Computed values

gaseous PH(NEtMe)2, name: bis(ethylmethylamino)phosphine | binary-encounter-Bethe (BEB) theory on G0W0 levels//ωB97X-D3(BJ) (remark: not checked against measurements) | peak position of the electron-impact ionization cross section 72 eV
gaseous Bi(SiH3), name: (silyl)bismuth | binary-encounter-Bethe (BEB) theory on G0W0 levels//ωB97X-D3(BJ) (remark: not checked against measurements) | peak position of the electron-impact ionization cross section 50 eV
gaseous SiMe3(CF3), name: trimethyl(trifluoromethyl)silane | binary-encounter-Bethe (BEB) theory on G0W0 levels//ωB97X-D3(BJ) (remark: not checked against measurements) | peak position of the electron-impact ionization cross section 86 eV
gaseous GaMeCl2, name: dichloro(methyl)gallium | binary-encounter-Bethe (BEB) theory on G0W0 levels//ωB97X-D3(BJ) (remark: not checked against measurements) | peak position of the electron-impact ionization cross section 72 eV
gaseous Sn(O2CH), name: (formato)tin | binary-encounter-Bethe (BEB) theory on G0W0 levels//ωB97X-D3(BJ) (remark: not checked against measurements) | peak position of the electron-impact ionization cross section 70 eV
gaseous PbBr, name: lead monobromide | binary-encounter-Bethe (BEB) theory on G0W0 levels//ωB97X-D3(BJ) (remark: not checked against measurements; too low, as an outer core shell is left out) | peak position of the electron-impact ionization cross section 49 eV
gaseous TeBr4, name: tellurium tetrabromide | binary-encounter-Bethe (BEB) theory on G0W0 levels//ωB97X-D3(BJ) (remark: not checked against measurements) | peak position of the electron-impact ionization cross section 58 eV
gaseous AlCl2Br, name: bromodichloroaluminium | binary-encounter-Bethe (BEB) theory on G0W0 levels//ωB97X-D3(BJ) (remark: not checked against measurements) | peak position of the electron-impact ionization cross section 65 eV